Computed values

At the r2SCAN meta-GGA level, In_Hf point defect close to the interface of amorphous HfO2 on amorphous In3GaZn2O8 (1.2 Å into the amorphous HfO2 from interface 2, at a site bonded to 6 O) (remark: one site in one model; involves a charge at which the stack's own anions bond to each other; the same calculation in HSE06 missed its lab check) shows a trap energy E_T − E_V for the +1/-1 transition, with respect to the a-In3GaZn2O8 valence band of 0.33 eV.